| compound | space group | system | theory | remark | result |
|---|---|---|---|---|---|
| monoclinic ZrO2 | - | complex formed by a N-for-O substitution and H in an interstitial position, charge +2, at a 3-fold site of O, C1 symmetry, local vibrational mode: the 3rd highest of 3, mainly a stretch of O-N | r²SCAN | its lab check passed, but had no case like this | H→D isotope shift of the defect's harmonic vibrational frequency -4.7 cm^-1; harmonic H/D frequency ratio with the defect's H replaced by D 1.005; isotopic shift in harmonic frequency on replacing the defect's ¹⁴N with ¹⁵N -15.0 cm^-1; harmonic isotopic shift on replacing ¹⁶O with ¹⁸O at a site 1.48 Å from the defect's N -20.4 cm^-1 |
| alpha-GaN | - | complex formed by a Ga monovacancy and H in an interstitial position, charge -2, Cs symmetry, local vibrational mode: the 2nd highest of 4, a bend or wag of H across its bond to N | r²SCAN | - | harmonic wavenumber shift Δν for ¹⁵N-for-¹⁴N substitution at one nitrogen atom 1.03 Å from the defect's hydrogen -2.8 cm^-1 |
| wurtzite ZnO | P63mc | Cu on Zn's site next to interstitial H, charge +1, Cs symmetry, local vibrational mode: the highest of 4, mainly a stretch of O-H | r²SCAN | - | H→D isotope shift of the defect's harmonic vibrational frequency -966.7 cm^-1; harmonic H/D frequency ratio with the defect's H replaced by D 1.375; harmonic isotopic shift on replacing ¹⁶O with ¹⁸O at a site 0.97 Å from the defect's H -11.2 cm^-1 |
| α-Al2O3 | R-3c | complex formed by a Mg-for-Al substitution and H in an interstitial position, charge +2, C1 symmetry, local vibrational mode: the highest of 3, mainly a stretch of O-H | r²SCAN | rough, as the stretch pulls hard on its neighbours | H→D isotope shift of the defect's harmonic vibrational frequency -848.0 cm^-1; harmonic H/D frequency ratio with the defect's H replaced by D 1.371; harmonic isotopic shift on replacing ¹⁶O with ¹⁸O at a site 1.00 Å from the defect's H -10.5 cm^-1 |
| ZrHfO4 | Pc | complex formed by a C-for-O substitution and a Si-for-Hf substitution, polar orthorhombic phase, Hf and Zr in alternate (001) planes, charge +4, at a 4-fold site of O, C1 symmetry, local vibrational mode: the 5th highest of 5 | r²SCAN | its lab check passed, but had no case like this; may lie within the host's longitudinal optical band | Δω_harm (¹²C→¹³C at defect C) -3.8 cm^-1; Δω_harm (²⁸Si→³⁰Si at defect Si) -1.2 cm^-1; harmonic isotopic shift on replacing ¹⁶O with ¹⁸O at a site 1.68 Å from the defect's Si -15.9 cm^-1 |
| low quartz (SiO2) | - | complex formed by a B-for-Si substitution and a C-for-O substitution, charge +1, C1 symmetry, local vibrational mode: the 4th highest of 4, shared by the defect's C and B, in a phonon gap | r²SCAN | its lab check passed, but had no case like this | Δω_harm (¹¹B→¹⁰B at defect B) 8.2 cm^-1; Δω_harm (¹²C→¹³C at defect C) -15.0 cm^-1 |
| Si2N2O | Cmc21 | N on O's site next to N on O's site, charge +2, C1 but nearly Cs symmetry, local vibrational mode: the 2nd highest of 2, in a phonon gap | r²SCAN | its lab check passed, but had no case like this | ¹⁴N → ¹⁵N isotope shift of the harmonic frequency with both defect N atoms substituted -25.6 cm^-1 |
| monoclinic HfO2 | - | complex formed by a N-for-O substitution and a Sr-for-Hf substitution, charge +2, at a 3-fold site of O, C1 symmetry, local vibrational mode: the highest of 2, mainly a stretch of O-N | r²SCAN | its lab check passed, but had no case like this | isotopic shift in harmonic frequency on replacing the defect's ¹⁴N with ¹⁵N -22.6 cm^-1; harmonic isotopic shift on replacing ¹⁶O with ¹⁸O at a site 1.34 Å from the defect's N -19.4 cm^-1 |
| 2H-WSe2 | P63/mmc | complex formed by a N-for-Se substitution and H in an interstitial position, 2H polytype, at the measured lattice, charge 0, C3v symmetry, local vibrational mode: the highest of 5, mainly a stretch of N-H | r²SCAN | - | H→D isotope shift of the defect's harmonic vibrational frequency -928.0 cm^-1; harmonic H/D frequency ratio with the defect's H replaced by D 1.366; isotopic shift in harmonic frequency on replacing the defect's ¹⁴N with ¹⁵N -7.9 cm^-1 |
| diamond cubic Si | Fd-3m | complex formed by H in an interstitial position and O in an interstitial position, charge +1, Cs symmetry, local vibrational mode: the 2nd highest of 4, shared by the defect's O and H | r²SCAN | - | isotopic shift in harmonic frequency when the defect's ¹⁶O is replaced by ¹⁸O -8.6 cm^-1 |
| 4H-SiC | P63mc | interstitial F next to interstitial O, 4H polytype, charge +1, Cs symmetry, local vibrational mode: the only one, mainly a stretch of C-O | r²SCAN | - | isotopic shift in harmonic frequency when the defect's ¹⁶O is replaced by ¹⁸O -27.9 cm^-1; Δν_harm (¹²C→¹³C, one C at 1.39 Å from defect O) -23.2 cm^-1 |
| β-Si3N4 | P63/m | Mg on Si's site next to Mg on Si's site, charge -2, C1 symmetry, local vibrational mode: the highest of 2 found about its light atoms, mostly of atoms other than the defect's Mg | r²SCAN | the defect has a further local mode, which wasn't calculated; further local modes may be missing | harmonic wavenumber shift Δν for ¹⁵N-for-¹⁴N substitution at one nitrogen atom 1.92 Å from the defect's magnesium -24.5 cm^-1 |
| 2H-WS2 | P63/mmc | interstitial H, 2H polytype, at the measured lattice, charge 0, Cs symmetry, local vibrational mode: the highest of 4, mainly a stretch of S-H | r²SCAN | rough, as the stretch pulls hard on its neighbours | H→D isotope shift of the defect's harmonic vibrational frequency -520.3 cm^-1; harmonic H/D frequency ratio with the defect's H replaced by D 1.399; harmonic isotope shift for ³²S → ³⁴S at an S atom 1.43 Å from the defect's H -1.1 cm^-1 |
| ZnGaInO4 | P2/m | complex formed by a N-for-O substitution and a Si-for-Ga substitution, Ga and Zn ordered in rows, charge +2, C1 symmetry, local vibrational mode: the highest of 3, shared by the defect's N and Si | r²SCAN | its lab check passed, but had no case like this | Δω_harm (²⁸Si→³⁰Si at defect Si) -11.6 cm^-1; isotopic shift in harmonic frequency on replacing the defect's ¹⁴N with ¹⁵N -10.1 cm^-1; harmonic isotopic shift on replacing ¹⁶O with ¹⁸O at a site 1.65 Å from the defect's Si -4.5 cm^-1 |
| beta-Ga2O3 | C2/m | C-for-O substitution, charge +4, at a 4-fold site of Ga and a 3-fold site of O, C1 symmetry, local vibrational mode: the highest of 3 found about its light atoms | r²SCAN | its lab check passed, but had no case like this; further local modes may be missing | Δω_harm (¹²C→¹³C at defect C) -41.5 cm^-1; harmonic isotopic shift on replacing ¹⁶O with ¹⁸O at a site 1.28 Å from the defect's C -12.5 cm^-1 |
| c-In2O3 | - | complex formed by an Al-for-In substitution and a C-for-O substitution, charge +2, C1 symmetry, local vibrational mode: the 5th highest of 7, mainly a stretch of O-Al | r²SCAN | its lab check passed, but had no case like this; the structure may be metastable in r2SCAN | harmonic isotopic shift on replacing ¹⁶O with ¹⁸O at a site 1.77 Å from the defect's Al -29.2 cm^-1 |